DFT results

[PBEsol ΔSCF on HSE06 geometries] pseudomorphic Al0.25Ga0.75N/GaN(0001), Ga atom (bonded to 1 H at 1.83 Å and 4 N at 1.97 to 2.03 Å; bonded to the added H; 1.6 Å into the GaN from the interface at the N face (000-1) of GaN) at interstitial H (charge -1; 2.3 Å into the GaN from the interface at the N face (000-1) of GaN) in a stack (remark: atoms' shifts narrowly missed their lab check; one small model of the interface; the alloy is an ordered stand-in): E_B(Ga 2p) − ⟨E_B⟩(Ga 2p inside defect-free GaN) = -0.69 eV, gallium 2p chemical shift excluding final-state screening, referred to the average photoemission line inside the GaN without the defect = -0.68 eV, contribution of final-state effects to the gallium 2p XPS peak shift from the mean position inside the GaN without the defect = -0.01 eV
[LAK ΔSCF on r2SCAN geometries] a-InGaZnO4 (cooling rate 3 K/ps), metal atom (of those within 4 Å) whose 1s level changes most at an O vacancy (charge +2) (remark: not checked against measurements; a learned potential made the glass; without the cell's charged background, about 0.2 eV higher per unit of positive charge; some sites aren't minima in HSE06; most sites include a lasting rearrangement of the glass): Ga 2p BE shift vs. the defect-free film's Ga mean (average of 11 Ga sites) = 0.54 eV, min. ΔBE(Ga 2p) (11 Ga sites, vs. mean Ga BE of the defect-free film) = -0.44 eV, highest Ga 2p core-level shift among 11 Ga sites, relative to the mean Ga 2p binding energy of the defect-free film = 1.53 eV, Ga 2p BE shift vs. the defect-free film's Ga mean (average of the 4 sites with 3 O as bonded neighbors) = 1.08 eV, Ga 2p BE shift vs. the defect-free film's Ga mean (average of the 5 sites with 4 O as bonded neighbors) = 0.12 eV